Calculated properties

* monoclinic HfO2 (space group P21/c), Y on Hf's site next to a vacancy of O, on the O site with 3 Hf neighbours at a mean 2.08 Å, net spin 0 μB at charge -1 and 1 μB at charge -2: HISS (remark: the pair isn't bound at some charges; such barriers missed their lab check, and real ones can be far lower) classical capture barrier from the configuration-coordinate curves (electron capture at charge -1) 0.11 eV
* β-Ga2O3 (space group C2/m), Mg on Ga's site next to a vacancy of Ga, on the Ga site with 4 O neighbours at a mean 1.84 Å and the Ga site with 6 O neighbours at a mean 2.00 Å, net spin 2 μB at charge -2 and 1 μB at charge -3, in a metastable form at charge -3: HISS (remark: the pair isn't bound at some charges; the host also self-traps holes; its two charges lie on unlike sites; from an extrapolated curve; such barriers missed their lab check, and real ones can be far lower) classical capture barrier from the configuration-coordinate curves (hole capture at charge -3) 0.78 eV
* wurtzite AlN (space group P63mc), As on N's site, net spin 2 μB at charge +2 and 1 μB at charge +1: HISS (remark: the spin is unsure; from an extrapolated curve; such barriers missed their lab check, and real ones can be far lower) classical capture barrier from the configuration-coordinate curves (hole capture at charge +1) 0.02 eV
* α-quartz silicon dioxide (space group P3_221), P_Si-V_Si complex, M_tot = 1 μ_B at q = -2, M_tot = 0 μ_B at q = -3, metastable state at q = -2: HSE06 (remark: one charge is never the lowest (negative U); an unsure charge correction; such barriers missed their lab check, and real ones can be far lower) classical capture barrier from the configuration-coordinate curves (electron capture at charge -2) 0.58 eV, Marcus capture barrier (electron capture at charge -2) 0.68 eV, Marcus capture barrier (hole capture at charge -3) 2.23 eV
* wurtzite gallium(III) nitride (space group P6_3mc), Ca_Ga-Cd_Ga complex, M_tot = 1 μ_B at q = -1, M_tot = 0 μ_B at q = -2, metastable state at q = -2: DD-r2SCAN (remark: the pair isn't bound at some charges; from an extrapolated curve; such barriers missed their lab check, and real ones can be far lower) classical capture barrier from the configuration-coordinate curves (hole capture at charge -2) 0.66 eV
* diamond cubic Si (space group Fd-3m), Au on Si's site next to interstitial Mn, net spin 4 μB at charge 0 and 5 μB at charge -1: r2SCAN (remark: the carrier changes its orbital on the way; such barriers missed their lab check, and real ones can be far lower) classical capture barrier from the configuration-coordinate curves (electron capture at charge 0) 0.01 eV, Marcus capture barrier (electron capture at charge 0) 0.01 eV, Marcus capture barrier (hole capture at charge -1) 1.36 eV
* HfZrO4 (space group Pc), Rh on Hf's site, net spin 0 μB at charge -1 and 1 μB at charge -2: HSE06 (remark: from an extrapolated curve; such barriers missed their lab check, and real ones can be far lower) classical capture barrier from the configuration-coordinate curves (electron capture at charge -1) 0.05 eV
* rutile (titania), Co_Ti center, spin magnetic moments of 3 and 2 μB in charge states +2 and +1, respectively: HSE06 (remark: the same atoms are lower as another defect; one charge is never the lowest (negative U); the carrier changes its orbital on the way; depends on the cell's size; from an extrapolated curve; such barriers missed their lab check, and real ones can be far lower) classical capture barrier from the configuration-coordinate curves (electron capture at charge +2) 0.95 eV, Marcus capture barrier (electron capture at charge +2) 0.78 eV
* monoclinic ZrO2 (space group P21/c), Pd on Zr's site, net spin 0 μB at charge -2 and 1 μB at charge -3: HISS (remark: such barriers missed their lab check, and real ones can be far lower) classical capture barrier from the configuration-coordinate curves (electron capture at charge -2) 0.00 eV, Marcus capture barrier (electron capture at charge -2) 0.00 eV